Simulation summary

EAM (force field) run on tetragonal CoPd2Fe (space group P4/mmm) finished: bulk modulus = 186 GPa